When Cl6 Hg1 Mn1 Na2 (R3) is calculated with PET-OMat-S (machine-learned potential), the K0 is 30 GPa. We ran rVV10 on H22 N2 O6 P2 Si6 (P21/c) and found that its K0 is 10 GPa. When C3 Ge4 Hf1 Si6 (Cm) is calculated with SevenNet-0 (machine-learned potential), the K0 is 112 GPa. We ran MACE-MPA-0 (machine-learned potential) on MnPtSn (F-43m) (on the lattice of UPtSn) and found that its K0 is 35 GPa. We ran PBEsol on Al1 In3 Mo2 Sc1 (Cm) and found that its K0 is 124 GPa. We ran MACE-MPA-0 (machine-learned potential) on As1 Li1 Mg1 Pt1 (F-43m) and found that its K0 is 91 GPa. When LaH2Br (R-3m) is calculated with PBEsol+D3(BJ), the K0 is 44 GPa. We ran PBEsol on Ag1 Sc1 Te2 (I-42d) and found that its K0 is 45 GPa.